Calculations on Ge11C (P3m1) (-0.8% biaxial strain in the (0001) plane) with DFT-PBEsol yield a density of states N(E) averaged over approximately EF ± 0.4 eV of 0.094 states/eV per atom, an E_strain of 1.571 meV per atom and a direction-averaged in-plane stress σip (positive for tension) of -1.419 GPa. With DFT (r2SCAN), we obtain for Li6CSe (P-6m2) (P = 3 GPa) a cell volume per atom of 12 Å3/atom. Calculations on Ga3In2Sb2As3 (Imm2) with PET-OMAD-S (machine-learned potential) yield a bulk modulus of 52 GPa. Calculations on Cd3STe2 (P3m1) with PET-OMAD-S+D3(BJ) (machine-learned potential) yield a bulk modulus of 50 GPa. Calculations on MoSi2-type Pd2Hf ((001) biaxial strain, ε = +1.6%) with DFT-PBE yield a cell length a of 3.483 Å, a lattice constant c of 8.643 Å, a density of 12.40 g cm⁻³, a mean NN distance of 2.808 Å, a shortest Pd–neighbor distance in the first coordination shell of 2.796 Å and a maximum first-shell bond length around palladium of 2.923 Å. Experimentally, unstrained Pd2Hf (MoSi2 type, I4/mmm) has a = 3.399, c = 8.658 Å. With DFT-PBEsol, we obtain for Cd4ZnSeS4 (Cm) (+1.2% uniaxial strain along [010]) a cell volume per atom of 24 Å3/atom. Calculations on ReMoS4 (P-6m2) with DFT (LDA) yield a cell volume per atom of 17 Å3/atom. Calculations on ordered In0.5Al1.5O3 (Pm) with DFT-PBE yield a cell volume per atom of 11 Å3/atom.